{"formula": "orthorhombic GaNb", "sg": "Cmmm, no. 65", "xc": "PBEsol+DMFT", "maximum PM-phase persistent d-shell moment [Bohr magnetons]": 0.109, "largest instantaneous d-shell magnetic moment [Bohr magnetons]": 1.709, "quasiparticle mass enhancement factor m*/m_b": 1.099}
{"formula": "orthorhombic CoMo3", "sg": "Immm, no. 71", "case": "+0.5% [001] uniaxial strain", "xc": "PBEsol+DMFT", "maximum PM-phase persistent d-shell moment [Bohr magnetons]": 0.871, "largest instantaneous d-shell magnetic moment [Bohr magnetons]": 1.762, "quasiparticle mass enhancement factor m*/m_b": 1.983}
{"formula": "tetragonal CoNi8", "sg": "I4/mmm, no. 139", "xc": "PBEsol+DMFT", "maximum PM-phase persistent d-shell moment [Bohr magnetons]": 1.336, "largest instantaneous d-shell magnetic moment [Bohr magnetons]": 1.770, "quasiparticle mass enhancement factor m*/m_b": 2.506}
{"formula": "cubic cobalt metal", "sg": "Pm-3n, no. 223", "xc": "PBEsol+DMFT", "maximum PM-phase persistent d-shell moment [Bohr magnetons]": 0.948, "largest instantaneous d-shell magnetic moment [Bohr magnetons]": 1.658, "quasiparticle mass enhancement factor m*/m_b": 2.535}
{"formula": "cubic HfNiPtZn", "sg": "F-43m, no. 216", "xc": "PBEsol+DMFT", "maximum PM-phase persistent d-shell moment [Bohr magnetons]": 0.102, "largest instantaneous d-shell magnetic moment [Bohr magnetons]": 0.998, "quasiparticle mass enhancement factor m*/m_b": 1.187}
{"formula": "spinel nickel orthogermanate", "case": "under biaxial strain of +2% in the (001) plane", "xc": "PBEsol+DMFT", "maximum PM-phase persistent d-shell moment [Bohr magnetons]": 1.878, "largest instantaneous d-shell magnetic moment [Bohr magnetons]": 1.911}
{"formula": "tetragonal Al2VZr", "sg": "P4/mmm, no. 123", "xc": "PBEsol+DMFT", "maximum PM-phase persistent d-shell moment [Bohr magnetons]": 0.341, "largest instantaneous d-shell magnetic moment [Bohr magnetons]": 1.932, "quasiparticle mass enhancement factor m*/m_b": 1.210}
{"formula": "CaCuO2", "sg": "P4/mmm", "case": "+2% biaxial strain in the (100) plane", "xc": "PBEsol+DMFT", "maximum PM-phase persistent d-shell moment [Bohr magnetons]": 0.240, "largest instantaneous d-shell magnetic moment [Bohr magnetons]": 0.793, "quasiparticle mass enhancement factor m*/m_b": 2.085}
{"formula": "trigonal HfN6Ru4V", "sg": "P3m1, no. 156", "xc": "PBEsol+DMFT", "maximum PM-phase persistent d-shell moment [Bohr magnetons]": 0.330, "largest instantaneous d-shell magnetic moment [Bohr magnetons]": 1.578, "quasiparticle mass enhancement factor m*/m_b": 1.299}
{"formula": "cubic BiIn4Ni4Sb3", "sg": "P-43m, no. 215", "xc": "PBEsol+DMFT", "maximum PM-phase persistent d-shell moment [Bohr magnetons]": 0.038, "largest instantaneous d-shell magnetic moment [Bohr magnetons]": 0.938, "quasiparticle mass enhancement factor m*/m_b": 1.173}
{"formula": "rhombohedral GePd5", "sg": "R32, no. 155", "xc": "PBEsol+DMFT", "maximum PM-phase persistent d-shell moment [Bohr magnetons]": 0.034, "largest instantaneous d-shell magnetic moment [Bohr magnetons]": 0.697, "quasiparticle mass enhancement factor m*/m_b": 1.078}
{"formula": "B11 AuTi", "sg": "P4/nmm, no. 129", "xc": "PBEsol+DMFT", "maximum PM-phase persistent d-shell moment [Bohr magnetons]": 0.101, "largest instantaneous d-shell magnetic moment [Bohr magnetons]": 1.656, "quasiparticle mass enhancement factor m*/m_b": 1.147}
{"formula": "MnS", "sg": "Cmc21", "xc": "PBEsol+DMFT", "maximum PM-phase persistent d-shell moment [Bohr magnetons]": 4.712, "largest instantaneous d-shell magnetic moment [Bohr magnetons]": 4.743}
{"formula": "tetragonal AgMoPt", "sg": "I4mm, no. 107", "xc": "PBEsol+DMFT", "maximum PM-phase persistent d-shell moment [Bohr magnetons]": 0.125, "largest instantaneous d-shell magnetic moment [Bohr magnetons]": 1.804, "quasiparticle mass enhancement factor m*/m_b": 1.104}
{"formula": "tetragonal C2NVZr2", "sg": "I4/mmm, no. 139", "xc": "PBEsol+DMFT", "maximum PM-phase persistent d-shell moment [Bohr magnetons]": 1.309, "largest instantaneous d-shell magnetic moment [Bohr magnetons]": 1.998}
{"formula": "trigonal MoSe6SnTa", "sg": "P3m1, no. 156", "xc": "PBEsol+DMFT", "maximum PM-phase persistent d-shell moment [Bohr magnetons]": 0.372, "largest instantaneous d-shell magnetic moment [Bohr magnetons]": 1.912, "quasiparticle mass enhancement factor m*/m_b": 1.111}